First-principles data

1. diamond cubic Si (Fd-3m), interstitial Zr, charge 0, spin 1, about C3v symmetry, nucleus: Si with 4 Si at 2.33 to 2.49 Å and 1 Zr at 2.82 Å, 2.82 Å from the atom with the most spin, mean of 3 alike: hybrid DFT (HSE06) (remark: the ground state is unsure; not fully relaxed; the isotropic part lacks core polarization) ²⁹Si isotropic hf coupling (Axx + Ayy + Azz)/3 2.34 MHz, axial component b of the ²⁹Si hyperfine tensor (A∥ = a + 2b) -2.24 MHz